Calculated properties

DFT-r2SCAN run on trigonal HgZn₃S₄ [P3m1] (remark: doubtful) finished: average ε_∞ = 6.131, orientationally averaged refractive index in the long-wavelength limit = 2.476
DFT (LDA) run on orthorhombic KAuS₂ [Cmcm] (remark: doubtful: it includes the strain energy of another functional's geometry) finished: formation energy per atom = -0.60 eV per atom